Calculated properties

Sc2In3 [P4/m], (100) surface, 3.5 Å film
functional: r2SCAN+D3(BJ)
workfunction: 3.84 eV

Mo1 Re1 S3 Te1 [Pmn2₁], two-dimensional structure, layer number N = 1
functional: MS-B86bl
remark: doubtful
workfunction: 4.44 eV

(001)-oriented Cr2 Pt8 V1 surface [Immm], 5.8-Å-thick slab
functional: PBEsol
workfunction: 5.08 eV

Se8 Ta1 Zr3, phosphorus at the selenium position (site 4 of 4) in a sheet, 6.25% P doping
functional: PBEsol
workfunction: 5.17 eV

(111)-oriented Bi1 Cs2 F6 surface [Fm-3m], 16.1-Å-thick slab
functional: r2SCAN+SOC
workfunction: 5.59 eV

(110)-oriented Ge2 Pt4 Sr3 surface [C2/m], 7.9-Å-thick slab
functional: r2SCAN
workfunction: 3.17 eV

(100)-oriented Ag1 Sr2 surface [Pnma], 8.8-Å-thick slab
functional: HISS
workfunction: 2.64 eV

(110)-oriented Ga2 Pd1 Ru1 surface [Fm-3m], 4.3-Å-thick slab
functional: PBEsol
workfunction: 4.72 eV

(110)-oriented Cu1 Nb5 surface [P4/mmm], 7.0-Å-thick slab
functional: HSE06
workfunction: 4.60 eV

(10-10)-oriented Ni2 Rh1 Te6 surface [P-31m], 17.5-Å-thick slab
functional: vdW-DF3-opt1
workfunction: 5.11 eV

Ga2 In1 Ni2, (10-10)-oriented film, film thickness ~11 Å, plane indexed on the ordered lattice
functional: LDA
workfunction: 4.97 eV

Mg4IrRhGe2 [P-6m2], (11-20) surface, 8.5 Å film
functional: PBEsol
workfunction: 4.17 eV

(11-20)-oriented Ag2 Ba1 Ca1 Zn2 surface [P-3m1], 4.7-Å-thick slab
functional: GAM
workfunction: 3.09 eV

Ti3 W4, (0001)-oriented film, roughly 13 Å in thickness, corresponding to a {111} face of the cubic parent
functional: r2SCAN
workfunction: 4.54 eV

(11-20)-oriented C2 Ge1 Ti4 Zn1 surface [P-6m2], 7.6-Å-thick slab
functional: LDA
workfunction: 3.49 eV

(110)-oriented Ge1 Si3 Ti2 surface [Pmm2], 9.0-Å-thick slab
functional: PBEsol
workfunction: 4.00 eV

(110)-oriented Mg1 Nb1 Ti2 surface [P4/mmm], 11.7-Å-thick slab
functional: r2SCAN+SOC
workfunction: 4.27 eV

(010)-oriented Ca2 In1 Ir2 Sn3 surface [Cm], 6.5-Å-thick slab
functional: HSE12s
workfunction: 3.92 eV

(10-10)-oriented Ag3 Ca4 Rh1 surface [R-3m], 7.3-Å-thick slab
functional: PBEsol
workfunction: 2.93 eV

(101)-oriented Fe2 Ni2 Pd1 Pt1 surface [P4/mmm], 7.7-Å-thick slab
functional: LDA
workfunction: 4.74 eV

(010)-oriented Co1 Ru2 Sc3 surface [Cmmm], 19.9-Å-thick slab
functional: PBEsol
workfunction: 4.26 eV

Ta5Rh [Cmmm], (010) surface, 20.3 Å film
functional: PBEsol
workfunction: 4.80 eV

Ge1 Mn2 Rh3, (010)-oriented film, ~13 Å thick, indexed on the ordered crystal's axes, outermost Mn replaced by Re
functional: HSE06
remark: doubtful: the result may owe much to the strain of another method's geometry
workfunction: 5.00 eV

(110)-oriented Hf3 Ni2 Ta1 surface [Fmm2], 4.4-Å-thick slab
functional: r2SCAN
workfunction: 3.86 eV